Simulation summary

[r2SCAN + T-matrix and Boltzmann transport] 3C-SiC, Al incorporated on the C sublattice, within the relaxation time approximation at 300 K, 1 × 10^20 defects per cm^3, each with charge +1 and 2 unpaired electrons, no scattering by free carriers (remark: this method missed its lab check on dopants that give free carriers; the defect's scattering is probably a little low; leaves out scattering by the defect's spin or reorientation; may not be converged in the phonon mesh; rough, as its electronic state depends on the k-points): frequency below which phonons carry 50% of the heat = 1.9 THz, phonon MFP at 50% thermal conductivity accumulation = 3400 nm